Simulation summary

| Formula | System | Method | Remark | ¹⁷O quadrupolar coupling constant C_Q [MHz] |
|---|---|---|---|---|
| a-InGaZnO<sub>4</sub> obtained at a quenching rate of 3 K ps⁻¹ | O atom (bonded to 2 In and 2 Zn; 3.70 Å from the defect) at an O vacancy holding one H (charge -1; as H on metal; the missing O was bonded to 3 In; nearest metals In at 1.6 Å, In at 2.1 Å, In at 2.2 Å, Ga at 2.9 Å and Ga at 3.5 Å) | HSE06 on r2SCAN geometries | such values missed their lab check; a learned potential made the glass; metals trap two of the electrons, and in HSE06 such forms are almost never as stable as charge +1 | 2.82 |